DFT results

1. monoclinic Ni8BAs2 [No. 12]: r²SCAN reflectance (λ = 450 nm) 49 %, reflectance (λ = 550 nm) 52 %, reflectance (λ = 633 nm) 54 %, reflectance (λ = 650 nm) 55 %
2. Pd3Cu2Sn [Cmmm]: r²SCAN reflectance (λ = 450 nm) 51 %, reflectance (λ = 550 nm) 58 %, reflectance (λ = 633 nm) 61 %, reflectance (λ = 650 nm) 62 %
3. tetragonal lithium cobalt germanide (LiCoGe) [No. 129]: r²SCAN reflectance (λ = 450 nm) 42 %, reflectance (λ = 550 nm) 53 %, reflectance (λ = 633 nm) 56 %, reflectance (λ = 650 nm) 57 %
4. tetragonal Th4Si2AsSe [No. 139]: r2SCAN+rVV10 reflectance (λ = 450 nm) 40 %, reflectance (λ = 550 nm) 38 %, reflectance (λ = 633 nm) 39 %, reflectance (λ = 650 nm) 39 %
5. tetragonal intermetallic TaIr2Cu [No. 139]: r²SCAN reflectance (λ = 450 nm) 53 %, reflectance (λ = 550 nm) 45 %, reflectance (λ = 633 nm) 56 %, reflectance (λ = 650 nm) 58 %
6. hexagonal Mn2SbAs [No. 187]: r²SCAN reflectance (λ = 450 nm) 46 %, reflectance (λ = 550 nm) 50 %, reflectance (λ = 633 nm) 57 %, reflectance (λ = 650 nm) 59 %
7. YPd4Au3O12 [Im-3]: r²SCAN reflectance (λ = 450 nm) 30 %, reflectance (λ = 550 nm) 35 %, reflectance (λ = 633 nm) 32 %, reflectance (λ = 650 nm) 33 %
8. La3Sb2S [Immm]: r2SCAN+rVV10 reflectance (λ = 450 nm) 34 %, reflectance (λ = 550 nm) 32 %, reflectance (λ = 633 nm) 31 %, reflectance (λ = 650 nm) 31 %
9. Mg2Zn7 [R-3m]: r²SCAN reflectance (λ = 450 nm) 77 %, reflectance (λ = 550 nm) 74 %, reflectance (λ = 633 nm) 73 %, reflectance (λ = 650 nm) 74 %
10. tetragonal intermetallic Ti2CrIr [No. 123]: r²SCAN reflectance (λ = 450 nm) 54 %, reflectance (λ = 550 nm) 53 %, reflectance (λ = 633 nm) 55 %, reflectance (λ = 650 nm) 55 %
11. V4SnC2Sb [P-6m2]: r²SCAN reflectance (λ = 450 nm) 44 %, reflectance (λ = 550 nm) 49 %, reflectance (λ = 633 nm) 53 %, reflectance (λ = 650 nm) 53 %
12. FePdAl2 [P4/mmm]: r²SCAN reflectance (λ = 450 nm) 49 %, reflectance (λ = 550 nm) 52 %, reflectance (λ = 633 nm) 49 %, reflectance (λ = 650 nm) 49 %
13. orthorhombic lanthanum rhodium zinc silicide (La3Rh2Zn2Si4) [No. 71]: r²SCAN reflectance (λ = 450 nm) 49 %, reflectance (λ = 550 nm) 52 %, reflectance (λ = 633 nm) 48 %, reflectance (λ = 650 nm) 47 %
14. tetragonal intermetallic ZrRu5Al4 [No. 123]: r²SCAN reflectance (λ = 450 nm) 45 %, reflectance (λ = 550 nm) 40 %, reflectance (λ = 633 nm) 37 %, reflectance (λ = 650 nm) 37 %
15. Y2Pd4CuSb3 [P-4m2]: r²SCAN reflectance (λ = 450 nm) 42 %, reflectance (λ = 550 nm) 44 %, reflectance (λ = 633 nm) 45 %, reflectance (λ = 650 nm) 47 %
16. cubic intermetallic MoZn7 [No. 225]: r²SCAN reflectance (λ = 450 nm) 57 %, reflectance (λ = 550 nm) 49 %, reflectance (λ = 633 nm) 45 %, reflectance (λ = 650 nm) 45 %
17. orthorhombic intermetallic Pd3CuAl [No. 63]: r²SCAN reflectance (λ = 450 nm) 53 %, reflectance (λ = 550 nm) 58 %, reflectance (λ = 633 nm) 61 %, reflectance (λ = 650 nm) 62 %
18. orthorhombic intermetallic Hf2Rh3Ir3 [No. 47]: r²SCAN reflectance (λ = 450 nm) 49 %, reflectance (λ = 550 nm) 54 %, reflectance (λ = 633 nm) 58 %, reflectance (λ = 650 nm) 59 %
19. rhombohedral strontium zirconium nitride (SrZr3N4) [No. 166]: r²SCAN reflectance (λ = 450 nm) 14 %, reflectance (λ = 550 nm) 26 %, reflectance (λ = 633 nm) 74 %, reflectance (λ = 650 nm) 76 %
20. tetragonal intermetallic Ni3Ga2Al [No. 123]: r²SCAN reflectance (λ = 450 nm) 44 %, reflectance (λ = 550 nm) 41 %, reflectance (λ = 633 nm) 35 %, reflectance (λ = 650 nm) 36 %
21. CaCu8Sn3 [P3m1]: r²SCAN reflectance (λ = 450 nm) 66 %, reflectance (λ = 550 nm) 69 %, reflectance (λ = 633 nm) 73 %, reflectance (λ = 650 nm) 73 %
22. orthorhombic intermetallic Ca2Pt5Ga4 [No. 69]: r²SCAN reflectance (λ = 450 nm) 51 %, reflectance (λ = 550 nm) 58 %, reflectance (λ = 633 nm) 61 %, reflectance (λ = 650 nm) 62 %
23. D8₈ Mn5Si3: r²SCAN reflectance (λ = 450 nm) 49 %, reflectance (λ = 550 nm) 51 %, reflectance (λ = 633 nm) 54 %, reflectance (λ = 650 nm) 54 %
24. cubic protactinium telluride (Pa7Te) [No. 225]: r²SCAN reflectance (λ = 450 nm) 69 %, reflectance (λ = 550 nm) 70 %, reflectance (λ = 633 nm) 71 %, reflectance (λ = 650 nm) 71 %